Simulation summary

monoclinic hafnium(IV) oxide, pair made of a magnesium substitutional on hafnium and the oxygen vacancy (MgHf–VO), +1 charge state, spin-1/2, at the O site with 3 Hf neighbors at an average distance of 2.08 Å, near-C1 symmetry by r2SCAN on HSE06 geometries (remark: this charge is never the stable one) → net spin magnetization summed over all Hf sites -0.03 electrons, net spin magnetization summed over all Mg sites 0.00 electrons, net spin magnetization summed over all O sites 1.03 electrons
(0001) surface of β-Si₃N₄ with 6.0 OH and 6.0 NH groups per square nanometre, reaction N-H* + Hf(OtBu)4 → N-Hf(OtBu)3* + tBuOH (Hf(OtBu)4 = tetrakis(tert-butoxo)hafnium), in-plane cell area 1.50 nm², pressure of the gas 10 Pa by transition-state theory on optB88-vdW//r2SCAN+rVV10 (remark: r2SCAN+rVV10 missed its lab check on sticking probabilities; a higher saddle may lie on the way; the slab has a lower form; with estimated vibrations) → log10 of the rate constant from the adsorbed state in s⁻¹ at 250 °C -4.9
amorphous In-Ga-Zn-O (In:Ga:Zn = 4:2:3), O atom (bonded to 2 In and 2 Zn; 2.30 Å from the defect) at interstitial H (charge +1; as a hydroxyl; nearest metals Zn at 2.3 Å, Zn at 2.6 Å, Zn at 2.7 Å, In at 2.8 Å and In at 2.8 Å) by LAK on r2SCAN geometries (remark: such values missed their lab check; a learned potential made the glass) → ¹⁷O quadrupolar coupling constant C_Q 2.90 MHz
N_O in amorphous In-Ga oxide (In:Ga = 2:1), E_F − E_CBM = 0, vs. ½N₂ and ½O₂ by HSE06 hybrid DFT (remark: a learned potential made the glass; not checked against measurements, and a related check on crystals missed) → standard deviation of the defect formation energy across sites (q = +1) 0.55 eV, standard deviation of the defect formation energy across sites (q = -1) 0.24 eV